crystal, case, theory, remark, stretching force constant between V and C (the 3 nearest C) [eV/Å²], stretching force constant between V and C (the 4th nearest C) [eV/Å²]
4H-silicon carbide, "vanadium substituting for Si, -1 charge state with 2 unpaired electrons, at the Si k site of the 4H polytype", PBEsol, "from a small supercell, whose images affect the defect strongly; sensitive to a small gap between the defect's levels", 10.1, 7.5